Simulation summary

rock-salt TiC, uniaxially strained by +1.5% along [110], zero transverse strain; MEAM (force field); lowest optical phonon frequency at Γ (imaginary shown as negative): 685.7 1/cm
TiMo2SiC4 (P3m1, trigonal); DFT (r2SCAN) (remark: without LO-TO splitting); ω_max(Γ): 771 1/cm
NiAg3 intermetallic (P4/mmm, tetragonal); WC; density of states N(E) averaged over approximately EF ± 0.2 eV: 0.618 states/eV per atom; Fermi velocity averaged over the Fermi surface: 4.587 10⁵ m/s
Rb2AuI (rubidium gold iodide) (Cmcm, orthorhombic); hybrid DFT (HSE06); calculated smallest direct gap: 0.961 eV